## Mo2S3Se [P3m1], +3.6% uniaxial strain along [1-100]
PBE+D3(BJ) results
a: 3.260 Å
cell parameter along the c axis: 12.17 Å
density: 5.565 g cm⁻³
mean nearest-neighbor separation: 2.422 Å
minimum first-shell distance around S: 2.397 Å
longest center-to-vertex distance in the S coordination polyhedron: 2.438 Å

## Ba2BiNbO6 [P4/mmm]
PBEsol results
a: 4.279 Å
cell parameter along the c axis: 8.547 Å
density: 7.135 g cm⁻³
mean nearest-neighbor separation: 2.246 Å

## TlO4Cl [F-43m]
PBE results
a: 7.784 Å
density: 4.278 g cm⁻³
mean nearest-neighbor separation: 1.768 Å
measured: a = 7.7 Å (cubic KClO4 type, form stable above 266 C); TlO4Cl (Pnma): density 4.89 g/cm³ (288 to 298 K)

## ZnCdSeTe [Pmm2, no. 25]
LDA results
a: 4.212 Å
lattice parameter b: 4.264 Å
cell parameter along the c axis: 6.039 Å
density: 5.885 g cm⁻³
mean nearest-neighbor separation: 2.535 Å

## cubic perovskite ZrBaO3
LDA results
a: 4.161 Å
density: 6.375 g cm⁻³
mean nearest-neighbor separation: 2.253 Å
minimum first-shell distance around Ba: 2.942 Å
longest center-to-vertex distance in the Ba coordination polyhedron: 2.942 Å
measured: a = 4.192 Å (cubic perovskite), density 6.26 g/cm³ (pycnometry)

## LiBiO3 [R-3]
PBEsol results
a: 5.467 Å
cell parameter along the c axis: 14.43 Å
density: 7.042 g cm⁻³
mean nearest-neighbor separation: 2.098 Å

## Rh2Ag3LiO6 [C2/m, no. 12], uniaxially strained by +1.5% along [001]
PBE results
a: 5.295 Å
lattice parameter b: 9.127 Å
cell parameter along the c axis: 6.635 Å
density: 6.859 g cm⁻³
mean nearest-neighbor separation: 2.044 Å
minimum first-shell distance around Rh: 2.003 Å

## Fe3Si [Fm-3m, no. 225]
PBE results
a: 5.602 Å
density: 7.392 g cm⁻³
mean nearest-neighbor separation: 2.426 Å
measured: a = 5.651 Å (BiF3 type), density 7.23 g/cm³ (cubic)

## Sn2In2Ag [I4/mmm, no. 139]
PBEsol results
a: 3.244 Å
cell parameter along the c axis: 22.79 Å
density: 7.963 g cm⁻³
mean nearest-neighbor separation: 3.116 Å
minimum first-shell distance around In: 3.244 Å
longest center-to-vertex distance in the In coordination polyhedron: 3.387 Å

## Mn4Cu3SrO12 [Im-3, no. 204]
PBE+U results
a: 7.448 Å
measured: a = 7.336 Å (CaCu3Mn4O12 type)

## Nb2O5 [Cmmm, no. 65]
PBEsol results
a: 3.828 Å
lattice parameter b: 13.03 Å
cell parameter along the c axis: 3.854 Å
density: 4.591 g cm⁻³
mean nearest-neighbor separation: 1.930 Å
minimum first-shell distance around Nb: 1.899 Å
measured: Nb2O5 (phase not stated): density 4.47 g/cm³

## AlGaNP [Cm, no. 8], biaxially strained by +1.6% in the (001) plane
r²SCAN results
a: 13.21 Å
lattice parameter b: 3.556 Å
cell parameter along the c axis: 8.170 Å
density: 3.828 g cm⁻³
mean nearest-neighbor separation: 2.066 Å
minimum first-shell distance around P: 2.244 Å

## PdPtGeSi [Pm], -2.4% uniaxial strain along [001]
r²SCAN results
a: 6.154 Å
lattice parameter b: 3.640 Å
cell parameter along the c axis: 11.08 Å
density: 10.76 g cm⁻³
mean nearest-neighbor separation: 2.437 Å
minimum first-shell distance around Ge: 2.464 Å

## MoSeTe [P-6m2, no. 187]
rVV10 results
a: 3.474 Å
cell parameter along the c axis: 13.68 Å
density: 7.030 g cm⁻³
mean nearest-neighbor separation: 2.670 Å
minimum first-shell distance around Mo: 2.597 Å
longest center-to-vertex distance in the Mo coordination polyhedron: 2.744 Å

## FeCdMg6O8 [P4/mmm, no. 123]
PBE results
a: 4.380 Å
cell parameter along the c axis: 8.656 Å
density: 4.420 g cm⁻³
mean nearest-neighbor separation: 2.121 Å
minimum first-shell distance around Cd: 2.190 Å
longest center-to-vertex distance in the Cd coordination polyhedron: 2.299 Å

## LaYAl2O6 [I-42m]
PBEsol results
a: 5.258 Å
cell parameter along the c axis: 7.538 Å
density: 6.021 g cm⁻³
mean nearest-neighbor separation: 1.993 Å